## bare Co(0001), ordered monolayer of the phosphonic acid C12H11O3P (R-PO(OH)2 → RPO3H* + ½ H2, R = biphenyl-4-yl), 3.81 molecules per nm², 2 per cell
optB88-vdW on rev-vdW-DF2 geometries results
remark: not checked against measurements
reaction energy per molecule (from the uncoated surface and the gas, negative if favourable): -2.60 eV

## alpha-Al2O3 in R-3c, Mg on Al's site next to Y on Al's site, charge +2, spin 3/2, about C1 symmetry, nucleus: O with 3 Al at 1.87 to 2.02 Å, 4.75 Å from the atom with the most spin
r²SCAN on HSE06 geometries results
remark: in a test radical the isotropic part was over 25% off the all-electron value
isotropic ¹⁷O hyperfine coupling a: -24.8 MHz
axial ¹⁷O hyperfine coupling b (A∥ = a + 2b): -30.6 MHz

## fluorinated monoclinic HfO2(001), with 7.6 bridging F per nm², surface Hf atom (bonded to 5 O and F, and to 2 F of the adsorbate; 1.4 Å below the adsorbate-free surface's top heavy atom) beside reacted F2 (split into 2 × F (on Hf)), coverage 0.95 per nm²
HSE06 ΔSCF on r²SCAN+rVV10 geometries results
remark: its lab check passed, but had no case like this; one of several forms of this termination; the surface is metastable, as it has a lower form; its calibration, in a metal, may not carry over; other products may be lower; less sure for a transition metal in a compound
core-level Hf 4f7/2 binding energy (from the vacuum level of the adsorbate-free surface, calibrated to one measured line): 22.77 eV

## bare Ru(0001), band of the C-O stretch of CO bonded to Ru (mixed with the C-O stretch of CO bonded to W; one mode per cell) at the reacting site before the step W(CO)5* → W(CO)4* + CO* (earlier: W(CO)6 dissociates at its bond to CO), 1.0 nm² cell
DFT-PBEsol results
mean length of the stretching bonds: 1.159 Å

## reactant complex (RC) for the ligand-exchange reaction HfH₂Cl₂ + AlH₃ → HfH₃Cl + AlH₂Cl in the gas phase, spin singlet
ωB97X-D3(BJ) results
Al-Cl distance (bond that the reaction forms): 4.26 Å
Al-Cl Mayer bond order (bond that the reaction forms): 0.00

## Si-C bond breaking by F⁻ in the water-solvated SiF₃-CH₃ cluster model of a low-dielectric-constant organosilicate, microsolvated by 6 extra waters, 1 mol/L etchant, associative route
ωB97M-V/C-PCM//B3LYP-D4 results
remark: this method missed its lab check
Gibbs energy of the reactant complex relative to the separated reactants (25 °C): 29.2 kJ/mol
Gibbs energy of the first intermediate relative to the separated reactants (adduct, 25 °C): -8.0 kJ/mol
Gibbs energy of the second intermediate relative to the separated reactants (adduct, 25 °C): 5.3 kJ/mol
Gibbs energy of the third transition state relative to the separated reactants (Si-C breaks and H transfer, 25 °C): 114.7 kJ/mol
Gibbs energy of the product complex relative to the separated reactants (25 °C): -111.9 kJ/mol

## dissociation step *CCCHCHCC → *CHCHCC + *C2 on the (0001) facet of Ti₅Si₃ terminated by both Si and Ti
harmonic transition-state theory on rev-vdW-DF2 results
remark: this method missed its lab check on barriers; the program warned about an electronic state
log10 of the forward rate constant in s⁻¹ (200 °C): 1.8
log10 of the forward rate constant in s⁻¹ (300 °C): 3.8
log10 of the forward rate constant in s⁻¹ (400 °C): 5.2

## rutile GeO₂, Al-Si pair (AlGe–SiGe), charge 0, spin 1/2, about Cs symmetry, nucleus: Ge with 6 O at 1.83 to 2.02 Å, 2.02 Å from the atom with the most spin
PBEsol on HSE06 geometries results
quadrupole coupling eQVzz/h of ⁷³Ge: 19.5 MHz
net spin on the atom (in its Voronoi cell): -0.005 electrons

## WC in P-6m2, Ir on W's site, rich limits set by the pure elements or spontaneous vacancies, ignoring other compounds
PBEsol on r²SCAN geometries results
remark: not checked against measurements
solution energy (W-rich, Ir from bulk Ir): 1.90 eV
solution energy (C-rich, Ir from bulk Ir): 1.41 eV

## reaction Rh(acac)(cod)* → Rh(acac)* + cod* on Rh(211) precovered with 1.1 acac per nm², 1.78 nm² cell, acac: acetylacetonate, cod: 1,5-cyclooctadiene
r²SCAN+rVV10//rev-vdW-DF2 results
remark: the same calculation in rev-vdW-DF2 missed its lab check on clean surfaces' barriers; the barrier may be far too high, as the path may not begin at the reactant's lowest pose; close to its periodic image, so may depend on the cell's size; DFT didn't follow the whole path; the slab's lower magnetic state isn't used
activation barrier from the adsorbed reactant: 1.25 eV
energy of the transition state relative to the gas-phase reactant: -2.95 eV

## rhombohedral AlLaO₃ in R3̄c, Ni interstitial (Niᵢ)
hybrid DFT (HSE06) results
remark: a lower state may be missing; a further charge may be stable; this method missed its lab check
highest stable charge: 2 e
lowest stable charge: 0.00 e

## amorphous Ga2O3, O atom (neighbours Ga at 1.87 Å (which has 4 O), Ga at 1.93 Å (4 O), Ga at 1.94 Å (5 O)), defect-free, quenched sample 6, 1 eV broadening, energy scale calibrated to ZnO's measured peak
r²SCAN with half a core hole results
remark: such values missed their lab check; a learned potential made the glass
onset of the O K-edge absorption (where the cross-section reaches 0.25 Mb): 533.22 eV
centroid of the O K-edge absorption (over 528 to 548 eV): 539.29 eV
peak energy of the O K-edge absorption (1st of 2 peaks): 535.0 eV
peak energy of the O K-edge absorption (2nd of 2 peaks): 539.4 eV

## Y(C₄H₅O₆)(H₂O)₆²⁺ (aq), dodecahedral, singlet, ligand bound by 1 alcohol OH and 1 carboxyl O, protonated at alcohol O, carboxyl O and coordinated alcohol O; ligand, in any protonation state: L-tartrate
ωB97M-V/SMD//B3LYP-D4 with no outer waters results
HOMO energy: -10.734 eV
LUMO energy (may be a diffuse state): 0.336 eV
continuum solvation energy: -1044.3 kJ/mol
dipole moment (about the center of mass): 30.72 D

## monoclinic ZrO₂ in P2₁/c, Hf-O pair (Hf_Zr–Oᵢ), charge -1, spin 1/2, about C1 symmetry, nucleus: Zr with 8 O at 2.07 to 2.33 Å, 2.11 Å from the atom with the most spin
DD-PBE0 on HSE06 geometries results
remark: this charge is never the stable one
quadrupole coupling eQVzz/h of ⁹¹Zr: 25.5 MHz
net spin on the atom (in its Voronoi cell): -0.017 electrons

## GaP, Te-H pair (Te_P–Hᵢ), charge +1, spin 1/2, about Cs symmetry, nucleus: Ga with 4 P at 2.34 to 2.38 Å and 1 H at 2.56 Å, 3.92 Å from the atom with the most spin, mean of 2 alike
r²SCAN on HSE06 geometries results
remark: this charge is never the stable one; the isotropic part lacks core polarization; in a test radical the isotropic part was over 25% off the all-electron value
isotropic ⁶⁹Ga hyperfine coupling a: 234 MHz
axial ⁶⁹Ga hyperfine coupling b (A∥ = a + 2b): 9.17 MHz

## B-doped silica glass with B/Si = 4/15 (simulated as Si₃₀B₈O₇₂), one triplet O2 molecule, at one cell's bottleneck, in a ring of 6 Si, 2 B and 8 O atoms, centred 2.21 Å from the nearest atom of the undisturbed glass, closest contact O to O 2.47 Å, at the transition state
r²SCAN+rVV10 results
remark: the glass is a bond-switching model; the search can miss sites where the gas takes an electron or reacts
Bader charge of the molecule: -0.05 e
share of the free molecule's spin that stays on it: 0.98
bond length in the molecule: 1.224 Å
largest displacement of an atom of the glass: 0.54 Å
strain energy of the glass: 0.31 eV